Simulation summary

Within DD-RSH-CAM, H8 Si1 (space group No. 119) is found to have a calculated Eg of 11.60 eV. Cd1 Cl1 Sb1 Se2 (space group No. 12) was studied in SOGGA, where its volume per atom equals 25.3 Å³ per atom. Within DFT (r2SCAN), Ta6V2Pt intermetallic (space group No. 71) is found to have a volume per atom of 16.7 Å³ per atom. Zr3PtNiAgAl3 (space group P-6) was studied in DFT (r2SCAN), where its incompressibility equals 142 GPa. Within DFT (LDA), the strontium iron selenide SrFe2Se6 (space group No. 162) (at a pressure of 1 GPa) (remark: doubtful: the cells may differ in a second way, such as a distortion that only some of them made, so their differences needn't come from the stated change) is found to have a density of states N(E) averaged over approximately EF ± 0.2 eV of 0.782 states/eV per atom, a spin polarisation near the Fermi level of -18.04 % and a largest single-site spin moment (m_max) of 0.903 μ_B. Cs2U2O7 (space group C2/m) (+0.75% biaxial strain in the (001) plane) was studied in DFT (PBEsol), where its static relative permittivity equals 14.4. the nickel copper selenide Ni2CuSe6 (space group No. 12) was studied in r²SCAN+D3(BJ), where its formation enthalpy equals -0.23 eV/atom. ordered CdTe0.75Se0.25 (space group No. 215) was studied in DFT (r2SCAN), where its volume per atom equals 33.6 Å³ per atom.